DFT results

OH-terminated α-cristobalite SiO2(101) with 4.9 single Si-OH groups per nm², band of the antisymmetric O-C stretch of CH bonded to two O (mixed with the bend of CH bonded to two O; one mode per cell) at the reacting site after the step O-Ru(C5H5)* + HCOOH → O-Ru(O2CH)* + CpH (earlier: RuCp2 binds at O-H and loses Cp as CpH), cell covering 1.6 square nanometres by DFT-PBEsol (remark: such values missed their lab check in r2SCAN+rVV10; the product may have lower forms) → harmonic frequency 1504 1/cm